First-principles data

Task: estimate the DFT (r2SCAN) result for LaBiAl₂O₆ (R32, rhombohedral).
Answer: hole mass (harmonic mean over directions) 1.802 m_e

Task: estimate the TPSS result for Te₂MoO₉ (Cmmm, orthorhombic).
Answer: calculated band gap 0.32 eV

Task: estimate the PET-OMAD-S (machine-learned potential) result for HgZn₃S₄ (Pm, monoclinic) (+3% equibiaxial strain in (010), other strain components zero) (remark: without LO-TO splitting).
Answer: highest zone-center phonon frequency 309 cm-1

Q: What does DFT (PBEsol) give for Sr₂ZrRuO₆ (I4/m, tetragonal)?
A: The formation energy is -2.67 eV/atom.

Task: estimate the DFT (PBEsol) result for TaMo₂ (I4/mmm, tetragonal).
Answer: formation energy -0.17 eV/atom

Task: estimate the DFT (r2SCAN) result for Hf₃Al₃C₅ (P6₃/mmc, hexagonal) (-1% biaxial strain parallel to (0001)).
Answer: strain normal to the (0001) plane 0.478 %

Q: What does DFT (PBE) give for SrSnO3 (Pm-3m) (on the lattice of BaSnO3)?
A: The mean distance to the nearest neighbour is 2.268 Å and the mean distance from the Sr site to its 12 nearest neighbours is 2.962 Å.

Task: estimate the MACE-MPA-0 (machine-learned potential) result for Ba₂TiNbO₆ (P4/mmm, tetragonal).
Answer: volume 13.8 Å³/atom